Computed values

Cs6I3Br2F (#12) / r2SCAN+rVV10 / calculated energy gap: 4.27 eV
NdSiBO5 (P31) / DFT-HSE06 (remark: 4f levels left out) / calculated energy gap: 7.21 eV
CuCsF3 (#140) / r2SCAN+U / calculated energy gap: 3.11 eV
PuCrPbO6 (#163) / DFT-r2SCAN / calculated energy gap: 0.54 eV
WY2O6 (#136) / DFT-HSE06 / calculated energy gap: 4.11 eV
Pr4NS3Cl3 (#186) / DFT-HSE06 (remark: 4f levels left out) / calculated energy gap: 4.00 eV
AuNiCs2O4 (#43) / DFT-HSE06 / calculated energy gap: 2.45 eV
Li2Sr2AlP3O12 (#14) / DFT-r2SCAN / calculated energy gap: 6.28 eV
CoRhGa2 (Fm-3m) / DFT-r2SCAN / calculated energy gap: 0.00 eV
C4H16B10 (#15) / DFT-HSE06 / calculated energy gap: 7.10 eV
Na4NiI6F (Cm) / DFT-HSE06 / calculated energy gap: 1.04 eV
Y2CaTe4 (#63) / DFT-HSE06 / calculated energy gap: 1.00 eV